Computed values

Si$_{3}$H$_{8}$* → SiH$_{3}$SiHSiH$_{3}$* + H* on the Si-terminated NiSi$_{2}$(111) surface with 5.2 CH$_{2}$CHCH$_{2}$/nm² preadsorbed, 1.15 nm² cell / RPBE//rev-vdW-DF2 (remark: not checked against measurements; the surface itself rearranges; the layer has a lower arrangement that the search missed; the search may have missed a lower arrangement of the layer) / reaction energy (each species adsorbed separately) 1.40 eV